Simulation summary

With SG4, we obtain for tetragonal titanium monosulfide (space group I41md, No. 109) a calculated gap between filled and empty levels of 0.000 eV.
With r²SCAN, we obtain for a (110)-oriented tetragonal Ru5Sc4Zr surface (space group P4/mmm, No. 123) (film 9.0 angstroms in thickness) a mean distance to the nearest neighbour of 2.704 Å, a distance between the film's outermost nuclei of 6.806 Å and a shortest distance between two atoms of 2.672 Å.
Calculations on a (11-20)-oriented film of potassium hexafluoroplatinate(V) (approximately 7 Å thick, with H on the outermost F sites) with PBEsol yield a height between the outermost atoms of 7.689 Å and a distance from a replaced site to the nearest atom of the rest of the film of 1.545 Å.
Calculations on Ag4Sn2Se5 (space group C2/m) with r²SCAN yield a lattice constant a of 7.260 Å, a lattice constant b of 4.192 Å and a lattice constant c of 18.43 Å.